hybrid DFT (HSE06) predicts that intermetallic NiIr3 [Pm-3m] has a spin polarization near the Fermi level of -29.98 % and a largest atomic spin magnetic moment of 1.169 Bohr magnetons.
DFT (r2SCAN) gives intermetallic ZrCrAu8 [P4/m] (remark: doubtful) a spin polarization near the Fermi level of 31.79 %.
rMS-RPBEl predicts that intermetallic Pt7Ni [Fm-3m] has a spin polarization near the Fermi level of -26.81 % and a largest atomic spin magnetic moment of 1.094 Bohr magnetons.
hybrid DFT (HSE06) predicts that antiperovskite CCo3Mg [Pm-3m] (remark: doubtful: the run may have ended in a false, metastable or unconverged electronic or spin state) has a spin polarization near the Fermi level of -75.71 % and a largest atomic spin magnetic moment of 1.901 Bohr magnetons.